Simulation summary

According to HSE06, missing O atom near the interface of a SiO2 film on GaN(1-100) (site in the amorphous SiO2 film, 5.4 Å off interface 1, CN = 2 (Si)) (remark: one site in one model; a metastable level; this method missed its lab check) has a transition level above valence band of GaN (+2/+1) of 1.65 eV, a transition level below conduction band of GaN (+2/+1) of 1.56 eV, a transition level above valence band of amorphous SiO2 (+2/+1) of 2.72 eV, a transition level below conduction band of amorphous SiO2 (+2/+1) of 4.76 eV, a transition level above valence band of GaN (+1/0) of 0.14 eV and a transition level below conduction band of GaN (+1/0) of 3.07 eV.
At the r2SCAN level, the F-decorated V_N near the interface between Si3N4 and the polar GaN surfaces (1.4 Å inside GaN from interface 1, Si3N4/GaN on the (0001) Ga face) (remark: one site in one model; the same calculation in HSE06 missed its lab check) shows a transition level above valence band of GaN (+2/0) of 2.04 eV.